Task: estimate the r2SCAN+rVV10 result for an atomically thin sheet of ordered MoSe₀.₅Te₁.₅ (Pm, no. 6) (2-layer slab) (remark: doubtful).
Answer: work function φ 4.95 eV

Task: estimate the DFT (PBEsol) result for the (11-20) surface plane of TaWN₂ (P3m1, no. 156) (4.5 Å slab).
Answer: work function φ 3.54 eV

Task: estimate the DFT (PBE) result for the (010) surface of Ni2GeSi (P21/m) (3.4 Å film).
Answer: work function φ 4.53 eV

Task: estimate the DFT (r2SCAN) result for the (100) surface of CrAs (Pnma) (5.6 Å film) (remark: doubtful: the cells may differ in a second way, such as a distortion that only some of them made, so their differences needn't come from the stated change).
Answer: work function φ 5.33 eV

Q: What does WC give for the (001) surface plane of W₂MoSi₆ (C222, no. 21) (13.3 Å slab)?
A: The work function φ is 4.34 eV.

Q: What does DFT (r2SCAN) give for the (110) surface plane of HfPtSi (Pnma, no. 62) (8.3 Å slab)?
A: The work function φ is 4.08 eV.

Task: estimate the AM05 result for a (001)-oriented film of TaW₂ (roughly 14 Å in thickness, a {110} face of the cubic parent, outermost tungsten substituted with niobium).
Answer: work function φ 4.20 eV

Q: What does DFT (PBEsol) give for the (010) surface of Ca2AgGe (Amm2) (3.9 Å film)?
A: The work function φ is 2.38 eV.